DFT results

Formula  Method  Remark  Result
fcc Pd(110) on tetragonal Ga2AsP(100) [zincblende (110)]  r2SCAN+rVV10 with HSE06 band edges  this method failed a lab check: a barrier's change between two metals on one substrate  E_c − E_F at the interface 1.12 eV; E_F − E_v at the interface 0.638 eV
cubic AlP(110) grown on cubic CuCl(110)  r2SCAN+rVV10 with HSE06 band edges  -  valence band offset of the film with respect to the substrate 0.182 eV; conduction band offset of the film with respect to the substrate 0.0833 eV